Calculated properties

a regular Si-Ge bond near the interface of SiO2 on Ge(001), 0.2 Å into the amorphous SiO2 from interface 2, total charge 0, reaction: Si-Ge + H2O → Si-OH + H-Ge by RPBE (remark: one path at one site in one model; not checked against measurements) -> energy of the initial state relative to the neutral site alone and H2O in the gas 0.49 eV, energy of the transition state relative to the neutral site alone and H2O in the gas 1.39 eV, energy of the final state relative to the neutral site alone and H2O in the gas 0.59 eV
unbroken Si-O bond near the HfSiO4-on-Si(001) interface, 0.1 Å into the Si from interface 1, the upper (001) face of Si against HfSiO4, total charge 0, reaction: among the atoms of Si-O + H2O, a step that breaks O-H and forms Si-O and O-H by hybrid DFT (HSE06) (remark: one path at one site in one model; not checked against measurements) -> energy of the initial state relative to the neutral site alone and H2O in the gas 0.02 eV, energy of the final state relative to the neutral site alone and H2O in the gas 1.16 eV